{"formula": "amorphous HfO2 with 6.7 OH groups/nm²", "case": "C atom (bonded to 3 H and N; one of 4 alike) of intact adsorbed SiH2(NMe2)2, coverage = 0.84/nm2", "xc": "HSE06 ΔSCF on r²SCAN+rVV10 geometries", "remark": "its lab check passed, but had no case like this; one small patch, and a learned potential made the glass", "C 1s binding energy (referenced to the vacuum level of the adsorbate-free surface, calibrated to one measured line) [eV]": 290.18}
{"formula": "bilayer of GaSe-type GaInS2 (S-Ga-In-S from the bottom) in AbbA AccA stacking", "case": "stacking sequence read from the bottom up, capital letters denote anions", "xc": "LDA", "remark": "not checked against measurements", "relative stacking energy (reference: AbbA BaaB) [meV per unit cell]": 59.44, "interlayer distance between facing atomic planes [Å]": 3.636, "change in electrostatic potential from the bottom vacuum to the top vacuum [mV]": -705.8}
{"formula": "the gas-phase dissociative electron attachment e⁻ + CoF(iPr-amd) → CoF⁻ + iPr-amd", "case": "iPr-amd: N,N'-diisopropylacetamidinato", "xc": "r²SCAN-D4//ωB97X-D3(BJ)", "remark": "not checked against measurements", "reaction threshold energy from thermochemistry at 0 K [eV]": 2.47}
{"formula": "α-Ga2O3", "sg": "R-3c", "case": "Zn on Ga's site, charge +1, 2 unpaired electrons, no free-carrier scattering, 1e20 defects/cm³, averaged over directions", "xc": "r²SCAN + T-matrix and Boltzmann transport", "remark": "this method missed its lab check on dopants that give free carriers; the defect's scattering is probably a little low; leaves out scattering by the defect's spin or reorientation; the change in the bonds probably reaches beyond the atoms calculated; sensitive to a small gap between the defect's levels", "lattice contribution to thermal conductivity at 300 K including boundary scattering with Lb = 20 nm [W/m-K]": 5.59, "lattice contribution to thermal conductivity at 300 K including boundary scattering with Lb = 100 nm [W/m-K]": 8.59, "lattice contribution to thermal conductivity at 300 K including boundary scattering with Lb = 1000 nm [W/m-K]": 12.7}
{"formula": "unsupported 6-cation-layer (010) slab cleaved from ferroelectric o-Hf0.5Zr0.5O2 (Pca21)", "case": "polar axis c, Hf and Zr in alternate planes, 2×1 cell, bare, doped with 1 Si for Hf per 53 Å² cell, dopants in the outermost cation layer", "xc": "PBEsol on r²SCAN+rVV10 geometries", "remark": "the same calculation in r2SCAN+rVV10 missed its lab check", "segregation energy relative to the film center (negative = favorable) [eV per Si]": -0.914}
{"formula": "amorphous In-Zn oxide (In:Zn = 1:5)", "case": "O atom (neighbours Zn at 1.98 Å (which has 4 O), Zn at 1.98 Å (4 O), In at 2.18 Å (6 O), In at 2.18 Å (6 O)), defect-free, quenched sample 3", "xc": "r²SCAN ΔSCF", "remark": "not checked against measurements; a learned potential made the glass", "O 1s core-level binding energy shift relative to the O average in the defect-free film [eV]": 0.01}
{"formula": "(101)-oriented α-cristobalite SiO2 with 4.9 single surface silanol groups per square nanometer", "case": "etch step (*O)SiF(CH3)2 + HF(g) → *OH + SiF2(CH3)2(g) (HF breaking the last Si-O back bond), in-plane cell area of 1.63 nm²", "xc": "HSE06-D3(BJ)//r²SCAN+rVV10", "remark": "r2SCAN+rVV10 missed its lab check on barriers", "E(TS) − E(adsorbed reactants) [eV]": 1.30, "energy of the transition state with respect to the infinitely separated reactants [eV]": 0.67, "transition-state energy relative to the adsorbed products [eV]": 1.12}
{"formula": "B2H6 adsorbed on monolayer WS2 (freestanding)", "case": "undissociated, 0.72 molecules/nm²", "xc": "r²SCAN+rVV10", "total Bader charge summed over the adsorbate atoms, net of nuclear charge [e]": -0.01, "adsorption-induced vacuum level shift [eV]": -0.01}
{"formula": "cubic GaAs", "case": "gallium–magnesium complex (Ga(As)–Mg(Ga)), charge -1, atom: Mg with 3 As at 2.52 to 2.53 Å and 1 Ga at 2.93 Å, part of the defect", "xc": "PBEsol ΔSCF on r²SCAN geometries", "remark": "such values missed their lab check, which had only other elements; one k-point can split like atoms by about 0.3 eV; the frozen core may make Mg's shifts 10 to 20% too large; less sure, as charge may have moved towards the hole", "Mg 2p XPS chemical shift vs. Mg on the Ga site (q = -1) [eV]": 0.61}
{"formula": "amorphous In-Ga-O with In:Ga = 1:1", "case": "13 O atoms (those within 4 Å of the defect) at an O vacancy (charge 0; the missing O was bonded to 2 In and 2 Ga; nearest metals In at 2.0 Å, Ga at 2.0 Å, Ga at 2.4 Å, In at 2.9 Å and In at 3.4 Å)", "xc": "r2SCAN", "remark": "not checked against measurements; a learned potential made the glass", "mean O 1s ΔBE (initial state, same atoms, defective minus defect-free) [eV]": 0.16}
{"formula": "otherwise H-saturated Ge(001)(2×1)", "case": "reaction CH3* + H* → CH4(g) (recombinative desorption) at neighbouring atoms of two dimers in one row (Ge-CH3 and Ge-H), surface supercell of 2.56 nm²", "xc": "r²SCAN+rVV10", "remark": "not checked against measurements", "reaction energy including product desorption [eV]": 1.30, "surface reaction energy excluding product desorption [eV]": 1.15, "product desorption energy [eV]": 0.15}
{"formula": "the gas-phase ligand exchange NbH3Cp2 + Al(CH3)3 → NbH3(CH3)Cp + Al(CH3)2Cp", "xc": "ωB97X-D3(BJ)", "TS entropy at 298 K and 1 bar relative to separated reactants (singlet pathway, step 1 of 2) [J/(mol K)]": -192.6, "ΔZPVE (TS minus isolated reactants, singlet PES, step 1 of 2) [kJ/mol]": 8.4}